The (20-1) surface of Y3FeGe3 [C2/m] was studied in r2SCAN (remark: on (20−1), with the saddle 0.20 eV below the gas), where its Ea(NH3(g) dissociative adsorption, r2SCAN) equals 0.00 eV.
Ba7BiW8O32 [P1] was studied in B3LYP, where its computed electronic band gap equals 1.92 eV.
titanium(IV) sulfide [P-3m1] was studied in r2SCAN, where its elongation of the crystal's equilibrium form equals 1 and its fractional area of the dominant set of symmetry-equivalent faces on the Wulff polyhedron equals 82 %.
WNi2 [Immm] was studied in LDA, where its magnetic moment equals 0.00 μ_B/atom.
Ti4NbC3N2 [R-3m] was studied in r2SCAN, where its volume per atom equals 10.1 Å^3/atom.
Within r2SCAN, the IrAsSe(210) surface [P213] (remark: may be polar) is found to have a surface energy of 1.70 J/m².
Within r2SCAN, Fe8Ir [I4/mmm] is found to have a site magnetic moment (max.) of 2.88 Bohr magnetons, a saturation magnetic polarisation Js of 2.40 T, a magnitude of the spin polarisation P at the Fermi energy of 52 % and a ferromagnetic stabilization energy relative to the lowest competing magnetic order of 261 meV per magnetic atom.
Sr7CaTi6Ir2O24 [P2] was studied in HSE06, where its computed electronic band gap equals 1.55 eV.